{"formula": "Mo1 W2", "sg": "#139", "xc": "DFT (PBEsol)", "volume [Å³/atom]": 15.6}